Computed values

ordered Sn0.5Ge0.5O2 in I41md, tetragonal, electron self-trapping by DFT (r2SCAN) (remark: no self-trapped carrier was found) → self-trapping energy 0.00 eV
KCu3Te2 in C2/m, self-trapped hole by DFT (r2SCAN) (remark: no self-trapped carrier was found) → self-trapping energy 0.00 eV
I2 O1 Ta1 in C2/m, monoclinic, electron self-trapping by r2SCAN+rVV10 (remark: no self-trapped carrier was found) → self-trapping energy 0.00 eV
GaSe2 in P1, self-trapped electron by r2SCAN+rVV10 (remark: no self-trapped carrier was found) → self-trapping energy 0.00 eV
O12 Se1 Y6 in R-3, rhombohedral, electron self-trapping by DFT (r2SCAN) (remark: the carrier may be free) → self-trapping energy 1.00 eV, energy level below the conduction band minimum 2.26 eV, lattice deformation energy 1.26 eV
Li2GeO3 (lithium metagermanate) in Cmc21, orthorhombic, hole trapped by its own lattice distortion by DFT (r2SCAN) → self-trapping energy 0.90 eV, energy level above the valence band maximum 2.36 eV, lattice deformation energy 1.46 eV, hopping energy barrier E_hop 0.23 eV
CdGa4P4S in R3m, self-trapped electron by DFT (r2SCAN) (remark: no self-trapped carrier was found) → self-trapping energy 0.00 eV
Cd(CH4N2S)2(SCN)2·2H2O in P-1, triclinic, electron self-trapping by r2SCAN+rVV10 → self-trapping energy 0.56 eV, energy level below the conduction band minimum 1.51 eV, lattice deformation energy 0.95 eV
ZnZrNb2O8 in P2, self-trapped electron by DFT (r2SCAN) → self-trapping energy 0.51 eV, energy level below the conduction band minimum 1.34 eV, lattice deformation energy 0.83 eV, hopping energy barrier E_hop 0.22 eV
Al1 Ga1 O3 in Pna21, orthorhombic, electron self-trapping by DFT (r2SCAN) (remark: no self-trapped carrier was found) → self-trapping energy 0.00 eV
xenotime YPO4 in I41/amd, self-trapped electron by DFT (r2SCAN) → self-trapping energy 0.53 eV, energy level below the conduction band minimum 1.33 eV, lattice deformation energy 0.80 eV, hopping energy barrier E_hop 0.14 eV
Ag2 Be1 Ge1 Se4 in I-4, tetragonal, hole trapped by its own lattice distortion by DFT (r2SCAN) (remark: no self-trapped carrier was found) → self-trapping energy 0.00 eV